Calculated properties

C-type yttrium sesquioxide, F_{O}-Hf_{Y} associate, charge -2, spin 1, on the Y site with 6 O at a mean 2.28 Å, about C1 symmetry, nucleus: Y with 6 O at 2.23 to 2.39 Å, 3.8 Å from the atom with the most spin; PBEsol on HSE06 geometries (remark: hardly checked against measurements for such a metal; the orbital term is left out, and may be large; the isotropic part lacks core polarization); isotropic HFCC of ⁸⁹Y -11.5 MHz; axial component b of the ⁸⁹Y hyperfine tensor (where A∥ = a + 2b) -1.35 MHz